DFT results

We ran r2SCAN on an Au-for-Hg substitution in RbHgSbSe3 [P21/c, no. 14] (1 out of 4) and found that its substitution energy is 1.13 eV. When ScZrZn2 [P4/mmm, no. 123] is calculated with rev-vdW-DF2 (remark: doubtful: it includes the strain energy of another functional's geometry), the formation energy is -0.34 eV per atom. When the (0001) face of Mg3Zr4 [P63/m, no. 176] (d_slab = 9.9 Å) is calculated with HSE06, the density of states within about 0.2 eV of the Fermi level is 0.782 states/eV per atom. We ran mBEEF on V2ReMoS8 [Pmm2] and found that its density of states within about 0.4 eV of the Fermi level is 0.285 states/eV per atom.